| Compound | Case | Functional | Remark | Energy of the crystal that it was cut from relative to the bulk monoclinic (P21/c) phase [meV per cation] |
|---|---|---|---|---|
| polar o-phase (Pca21) Hf₀.₅Zr₀.₅O₂ (011) film with 3 layers of metal ions and vacuum on both sides | [001] polar axis, Hf and Zr on alternating atomic planes, pristine surfaces identified by the unrelaxed slab's polarization | r2SCAN+rVV10 | not checked against measurements | 38.7 |
| polar o-phase (Pca21) HfO₂ (001) film with 2 layers of metal ions and vacuum on both sides | bulk polarization along c, pristine surfaces, named by the polarization of the unrelaxed slab | HSE06 on r2SCAN+rVV10 geometries | not checked against measurements | 72.4 |